DFT results

## Mg2SnGeO6 in R3, neutral Sn vacancy, 40-atom cell, from the pure elements
PW91 results
remark: doubtful: it includes the strain energy of another functional's geometry
defect formation energy: 9.59 eV

## rhombohedral BAlSb2 in R3m, rhombohedral, neutral interstitial Cu atom, 28-atom supercell, referenced to the pure elements
DFT (LDA) results
remark: doubtful: it includes the strain energy of another functional's geometry
defect formation energy: 1.43 eV

## rhombohedral magnesium germanium nitride in R3m, rhombohedral, neutral Ge self-interstitial, 28-atom supercell, referenced to the pure elements
DFT-PBEsol results
defect formation energy: 3.60 eV

## Pd5InP in P4/mmm, neutral P interstitial, 28-atom cell, from the pure elements
WC results
remark: doubtful: it includes the strain energy of another functional's geometry
defect formation energy: 1.41 eV